Calculated properties

Calculations on Si-O bond breaking by OH⁻ (aqueous, SiO_xN_y cluster model Si(NH₂)₂(OH)-OSiH₃) (3 additional explicit water molecules, 1 M etchant, associative mechanism) with DLPNO-CCSD(T)/CBS//B3LYP-D4 plus ωB97M-V/SMD solvation (remark: this method missed its lab check) yield a G(reactant complex) − G(separated reactants) at 25 °C of -8.3 kJ mol⁻¹, a G_rel of the Si–O bond-forming, H-transfer transition state TS1 (25 °C, zero at separated reactants) of 54.9 kJ mol⁻¹, a ΔG(separated reactants → intermediate adduct) at 25 °C of 15.6 kJ mol⁻¹, a Gibbs free energy change ΔG on going from the separated reactants to the second TS (Si–O scission) at 25 °C of 37.4 kJ mol⁻¹ and a G_rel of the product complex (25 °C, reference: infinitely separated reactants) of 11.6 kJ mol⁻¹.
With DFT (r2SCAN), we obtain for an ordered alloy with S on 1 of 8 N sites in AlN (P63mc) (wurtzite structure, neutral Al8N7S cell of symmetry P3m1, in shear on (10-10) along [-12-10], other stresses relaxed) (remark: run without spin, though a magnetic state lies lower at the highest stress) an ε⊥ (normal to the slip plane) at shear strain γ = 21% of 2.9 %, an ε⊥ (normal to the slip plane) at shear strain γ = 22.8% of 3.3 %, an ε⊥ (normal to the slip plane) at shear strain γ = 24.5% of 3.5 % and an ε⊥ (normal to the slip plane) at shear strain γ = 28% of 4.0 %.
Calculations on gaseous ZrCl(OMe)⁺ (cation of: chloro(methoxo)zirconium) with ωB97M-V//ωB97X-D3(BJ) yield a GS spin multiplicity of 2.
Calculations on cleavage through a sheet of Si on Co sites in the (0001) plane of Co (P63/mmc) (4.78 Si per nm² or 1 per 4 primitive cells of the plane, neutral cell, cut between atomic planes 1.98 Å apart) with DFT (PBEsol) yield a largest magnetic moment on any atom after rigid separation by 2.2 Å of 1.76 μ_B and a maximum atomic moment m_max in the large-separation limit of rigid cleavage of 1.76 μ_B.
With DFT (r2SCAN), we obtain for HfO₂ (polar orthorhombic Pca2₁) doped with Yb on 18.8% of the cation sublattice and charge-balanced by vacancies on 4.69% of O sites (at zero stress, single quasirandom Hf₂₆Yb₆O₆₁ supercell without domain walls, tensor axes: 1 long axis, 3 along P (P = 0 in fluorite)) (remark: not checked against measurements; the polar phase is strongly distorted; a more distorted form of the stress-free polar phase is lower) an elastic constant C44 of 65 GPa, an elastic constant C55 of 57 GPa and an elastic constant C66 of 86 GPa.
With r2SCAN with semicore states, we obtain for a Zn atom (bonded to 4 O at 1.89 to 2.02 Å) in non-crystalline InGaZnO₄ formed by cooling at 3 kelvin per picosecond (melt-quench model no. 7, without defects) (remark: such values missed their lab check; a learned potential made the glass; the sign means little, as η is near 1) a QCC C_Q for Zn-67 of 20.0 MHz.
Calculations on the surface reaction Al(CH₃)₂F_ads → Al(CH₃)₂_ads + F_ads on CoAl(110), Al/Co termination with harmonic transition-state theory on rev-vdW-DF2 (remark: this method missed its lab check on barriers) yield a log10 of the rate constant of the forward reaction in s⁻¹ at 200 °C of 8.0, a log10 of the rate constant of the forward reaction in s⁻¹ at 300 °C of 9.0, a log10 of the rate constant of the forward reaction in s⁻¹ at 400 °C of 9.6, a log10 of the backward rate constant in site⁻¹ s⁻¹ at 300 °C and unit coverages of 11.7 and a log10 of the reactive sticking coefficient at 300 °C of 0.0.
Calculations on the gas-phase dissociative ionization e⁻ + MoO2Et → MoO2⁺ + C2H5 + 2 e⁻ with PBE0-D3(BJ)//ωB97X-D3(BJ) (remark: not checked against measurements) yield a thermodynamic threshold (T = 0 K) of 11.75 eV.
Calculations on a slab model of the antipolar orthorhombic Pbca Hf₀.₅Zr₀.₅O₂ (010) surface (free-standing, 8 cation layers) (Miller indices referred to a 10.0 × 5.2 × 5.1 Å cell, alternating Hf and Zr planes, clean surface) with r2SCAN+rVV10 (remark: not checked against measurements) yield an average Bader charge per cation in cation layer 1 from the higher-E_vac surface of 2.58 e, an average Bader charge per cation in cation layer 2 from the higher-E_vac surface of 2.66 e, an average Bader charge per cation in cation layer 3 from the higher-E_vac surface of 2.67 e, an average Bader charge per cation in cation layer 4 from the higher-E_vac surface of 2.67 e, an average Bader charge per cation in cation layer 5 from the higher-E_vac surface of 2.67 e and an average Bader charge per cation in cation layer 6 from the higher-E_vac surface of 2.67 e.
Calculations on N on As's site next to a vacancy of Ga in zinc-blende GaAs (F-43m) (charge -1, spin 1, about Cs symmetry, nucleus: As with 4 Ga at 2.45 to 2.47 Å, 4.06 Å from the atom with the most spin, mean of 2 alike) with hybrid DFT (HSE06) yield a CQ(⁷⁵As) of 9.36 MHz, an asymmetry parameter of the electric-field-gradient (EFG) tensor of 0.86, a Voronoi atomic spin population ρ of 0.038 electrons, a site-projected net spin of s character (PAW sphere) of 0.001 electrons and an atomic p spin population ρp (PAW sphere) of 0.022 electrons.
Calculations on Ti_Si in beta-Si₃N₄ (P6₃/m) (N↑ − N↓ equivalent to 1 μB at q = -1 and 2 μB at q = -2) with hybrid DFT (HSE06) (remark: such values missed their lab check) yield a PL FWHM (0 K, hole capture, initial charge -2) of 0.53 eV.
With LC-ωPBE-D3(BJ)/SMD//B3LYP-D4, we obtain for the reaction Si(OH)₃-OHf(OH)₃ + H2O assisted by H₃PO₄ (aqueous Si–O cleavage, Hf silicate cluster model) (3 additional explicit water molecules, 1 M etchant, associative mechanism) (remark: this method missed its lab check; the change with temperature is unreliable; the metal has fewer neighbors than in many solids, so may react far more easily than its film; the metal may hold too few waters; forms with a further bridge, which can be much lower, were left out) a log10 of the Eyring rate constant per bond (s⁻¹) at 80 °C and 1 M etchant of 0.5 and a log10 of the Eyring rate constant per bond (s⁻¹) at 160 °C and 1 M etchant of 2.5.
With r2SCAN + harmonic transition-state theory, we obtain for normal Al-O bond near the interface of a-Al₂O₃ on a-In₃GaZn₂O₈ (2.8 Å into the amorphous Al2O3 from interface 2, total charge 0, reaction: among the atoms of Al-O + HF, a step that breaks O-Al, Al-O, Al-O and O-H and forms Al-O, Al-O and O-H) (remark: one path at one site in one model; a more direct path may be much lower; an end point may not be fully relaxed; more than one step, with one saddle converged; only H's modes are counted; no tunnelling; not checked against measurements) a KIE (kH/kD) of the forward reaction at 125 °C of 1.7, a KIE (kH/kD) of the forward reaction at 400 °C of 1.5, a H/D KIE for the reverse step at 125 °C of 1.9 and a H/D KIE for the reverse step at 400 °C of 1.6.
Calculations on Mo_Mg in MgAl₂O₄ spinel (Fd3̄m) (Δμi = 0 for all elements, relative to the elemental phases) with hybrid DFT (HSE06) (remark: a hybrid suits this metal reservoir poorly; not checked against measurements) yield an E_form at the VBM (q = 0) of 7.02 eV, an E_form at the VBM (q = -1) of 13.18 eV and an E_form at the VBM (q = -2) of 20.18 eV.
Calculations on the gas-phase reaction Zr(NMe2)3(OAc) → Zr(NMe2)3 + OAc with PBE0-D3(BJ) yield a shortest Zr-O bond to the ligand that leaves, measured in the reactant before dissociation of 2.256 Å, a d_max(Zr-O) to the leaving ligand in the reactant of 2.303 Å, a sum of Wiberg-Mayer bond orders to the leaving ligand of 0.68, a Q_Bader(L), L = leaving ligand, reactant geometry of -0.77 e and a non-ZPE-corrected dissociation energy to fragments in their unrelaxed geometries of 571 kJ mol⁻¹.
With DFT (r2SCAN), we obtain for a freestanding nanowire (growth direction [110], diameter 0.42 nm) of NbP (I4₁md) (4 atoms/cell, cell formula Nb₂P₂) (remark: the relaxation wasn't fully converged; magnetic here, unlike the bulk, perhaps spuriously) a mean bond-length relaxation (d_relaxed − d_ideal)/d_ideal from the ideal cut of -4.7 % and a greatest width of the nanowire between atomic centres of 2.9 Å.
Calculations on Si₃Ge (P-4m2) doped with phosphorus to 1.5×10²¹ atoms/cm³ (occupying 4.17% of the Si sites) (ordered alloy, periodic array of neutral dopants, site beside 4 Si, at the undoped r2SCAN lattice, site symmetry -42m, no spin-orbit coupling) with TASK on r2SCAN geometries (remark: the same calculation in HSE06 missed its lab check; another form is close in energy, and other methods may prefer it) yield an optical effective mass along the c axis (undoped host, rigid bands, same electron concentration) of 0.487 m_0 and an optical mass tensor component normal to c for undoped host bands rigidly filled to the same electron density of 0.438 m_0.
With BEEF-vdW on rescaled rev-vdW-DF2 geometries, we obtain for the Al-terminated Al₃Ta(110) slab with S substituted at one Al site 1.1 Å below the surface (sulfur relaxes away from the ideal site) (remark: the same calculation in rev-vdW-DF2 missed its lab check on pure metals) a substitution energy of S for Al (S referenced to gas-phase H₂S minus H₂, Al to solid Al) of 0.75 eV and a seg. energy (ref. like site at depth 4.0 Å, negative favors this site) of -0.87 eV.
Calculations on the loss of OCH₂CF₃ from SiCl₃(OCH₂CF₃) to give SiCl₃ in the gas phase with ωB97M-V//ωB97X-D3(BJ) (remark: not checked against measurements) yield a BDE at 0 K of 5.03 eV.
With ωB97M-V/C-PCM//B3LYP-D4, we obtain for the Sn–O bond-breaking reaction between OH⁻ and Sn(OH)₃-OSi(OH)₃ (tin silicate in the cluster approximation) under aqueous conditions (hydrolytic pathway, 1 M etchant, 3 added explicit waters) (remark: this method missed its lab check; the change with temperature is unreliable; rough, as its top isn't a saddle; the metal has fewer neighbors than in many solids, so may react far more easily than its film; the metal may hold too few waters; ωB97M-V's barriers on metals are below measured ones; forms with a further bridge, which can be much lower, were left out) a log10 of the Eyring rate constant per bond (s⁻¹) at 80 °C and 1 M etchant of 7.1.
Calculations on a single Ir adatom on Ir(100) with transition-state theory on r2SCAN+rVV10 (remark: this method missed its lab check on barriers) yield a k_hop per path along the easiest direction (T = 25 °C) of 2.4e-09 s⁻¹, a k_hop per path along the easiest direction (T = 100 °C) of 3.9e-05 s⁻¹, a k_hop per path along the easiest direction (T = 250 °C) of 2.4 s⁻¹ and a k_hop per path along the easiest direction (T = 400 °C) of 1100 s⁻¹.
Calculations on N_2O≡Si dangling bond near the Si(001)/Si₂N₂O interface (3.4 Å into the amorphous Si2N2O from interface 2, total charge 0, reaction: Si-H + H2O → Si-OH + H2) with HISS (remark: one path at one site in one model; not checked against measurements) yield an E_rel of the initial state (ref. charge-neutral passivated site alone and free H₂O) of 0.46 eV, an energy of the transition state with respect to a lone neutral passivated site and a free H₂O molecule of 2.52 eV and an E_final − [E(isolated neutral passivated site) + E(H₂O, gas)] of -0.04 eV.
Calculations on a Zr atom (bonded to 4 N, and to O of the surface) of intact adsorbed Zr(NEtMe)4 on hydroxylated α-Al₂O₃(0001) surface with 15.3 bridging OH groups per nm² (adsorbed at an areal density of 0.73/nm²) with PBEsol ΔSCF on r2SCAN+rVV10 geometries (remark: not checked against measurements; less sure for a transition metal in a compound) yield a core-level Zr 3d5/2 binding-energy shift (relative to Zr bonded to 4 N in gaseous Zr(NEtMe)4) of -0.38 eV.
With HSE06-D3(BJ)//r2SCAN+rVV10, we obtain for the reaction HfCl* + 3 F* → Hf vacancy + HfF3Cl(g) at a top Hf atom (originally bonded to 6 F) on non-crystalline HfOF₂ (1.39 nm² slab cell) (remark: not checked against measurements; one site of one small amorphous model) a desorption energy of the volatile etch product of 2.50 eV.
Calculations on MeOH adsorbed on a free monolayer of WSe2 (molecularly adsorbed at 0.66 per nm²) with rev-vdW-DF2//r2SCAN+rVV10 (remark: not checked against measurements) yield an electronic adsorption energy ΔE_ads, exothermic negative of -0.20 eV.
Calculations on In-doped SiGe (F-43m, 3.7×10²⁰ cm⁻³, 1.56% of Ge sites substituted) (ordered alloy, periodic dopants in charge state q = 0, undoped lattice parameters from r2SCAN, w/o SOC) with TASK on r2SCAN geometries (remark: not checked against measurements) yield an Ev(doped) − Ev(undoped) for the lowest sublevel of the split edge of -0.553 eV, a VBM spectral weight (lowest split component) of 10 %, a change in energy with doping of the next-to-lowest level arising from valence band edge splitting of 0.117 eV and a spectral weight w of the second-lowest-lying state split from the VB edge of 89 %.
With DFT (PBEsol), we obtain for polar orthorhombic (Pca21) Hf0.5Zr0.5O2 with V on 12.5% of the cation sites and N on 6.25% of the anion sites (stress-free, one quasi-random Hf14Zr14V4O60N4 cell, single domain, axis 1 the long one and 3 along the polarization as counted from fluorite) (remark: not checked against measurements) an elastic constant C11 of 249 GPa, an elastic constant C22 of 351 GPa, an elastic constant C33 of 348 GPa, an elastic constant C23 of 125 GPa, an elastic constant C13 of 79 GPa and an elastic constant C12 of 103 GPa.
Calculations on reacted HCl (split into Cl (on Al) and H (on Al)) on uncovered (111) face of aluminum (adsorbed at an areal density of 0.91/nm²) with r2SCAN on r2SCAN+rVV10 geometries (remark: other products may be lower) yield a work function after adsorption of 4.76 eV.
With DFT (r2SCAN), we obtain for an O atom (bonded to 3 Hf at 2.02 to 2.15 Å; 1.6 Å from the defect's centre; 3.1 Å into the amorphous HfO2 from the electrode's outer plane) at an O vacancy (2.2 Å into the amorphous HfO2 from the electrode's outer plane) in a stack of pair of Ru(0001) electrodes separated by amorphous HfO₂ (remark: one small model of the interface; the stack has a lower, rebuilt form; includes a wider rearrangement of the stack) a q_Bader(O) in the ground state of -1.36 e and an electron gain Δn at the core-hole site (bands within ~1 eV of EF) of -0.01.
Calculations on a C atom (bonded to 3 H and C) of intact adsorbed EtCOOH on hydroxylated monoclinic HfO2(-111), with 2.3 terminal OH and 2.3 bridging OH per nm² (coverage 0.76 per nm²) with PBEsol ΔSCF on r2SCAN+rVV10 geometries (remark: its lab check passed, but had no case like this; at best metastable, as a reacted form is lower) yield a C 1s BE (vs. E_vac of the adsorbate-free surface, one-point calibration to experiment) of 290.31 eV.
With ωB97X-D3(BJ), we obtain for gaseous AsH(tBu)⁺ (singlet, rearranged, cation of: (tert-butyl)hydridoarsenic) a Hirshfeld charge on As of 0.49 e.
With DFT (r2SCAN), we obtain for P42/nmc-phase HfO₂ whose cation sites are 6.25% In and whose O sites are 1.56% vacant, the vacancies compensating the dopant (fully relaxed, single Hf₃₀In₂O₆₃ SQS) (remark: not checked against measurements; the tetragonal cell is distorted, and is tetragonal only on average) an average ion-clamped dielectric constant ε∞ of 4.67.